compound & space group & theory & states at the Fermi level [per eV per atom] \\
\hline
alpha-Pt$_{2}$Si & - & DFT-r2SCAN & 0.23 \\
ScNb$_{5}$C$_{6}$ & C2/m, #12 & DFT-r2SCAN & 0.29 \\
IrPt$_{5}$Zn$_{6}$ & P2/m, #10 & DFT-r2SCAN & 0.25 \\
Mn$_{4}$Ni$_{15}$Zn & P4/mmm, #123 & DFT-r2SCAN & 0.51 \\
NbW$_{3}$Te$_{6}$Se$_{2}$ & Pmm2, #25 & r2SCAN+rVV10 & 0.30 \\
La$_{2}$RhPd$_{3}$P$_{4}$ & P-4m2, #115 & DFT-r2SCAN & 0.41 \\
IrAl$_{3}$ & P6$_{3}$/mmc, #194 & DFT-r2SCAN & 0.22 \\
FeRhAs$_{6}$ & C2/m, #12 & DFT-r2SCAN & 0.050 \\
Ni$_{6}$InSb & Pmm2, #25 & DFT-r2SCAN & 0.60 \\
Ti3C2Sb & P63/mmc & DFT-r2SCAN & 0.40 \\
Ni$_{8}$Ge$_{2}$Si & Immm, #71 & DFT-r2SCAN & 0.42 \\
Sc$_{3}$Ni$_{4}$Zn & R-3m, #166 & DFT-r2SCAN & 0.66 \\
Nb$_{3}$Mo$_{2}$Pd & P4/mmm, #123 & DFT-r2SCAN & 0.89 \\
Ni$_{3}$Rh$_{3}$Zn & R-3, #148 & DFT-r2SCAN & 0.87 \\
Mg4Pd2AgAu & R-3m & DFT-r2SCAN & 0.33 \\
HfNbRh6 & P4/mmm & DFT-r2SCAN & 0.55 \\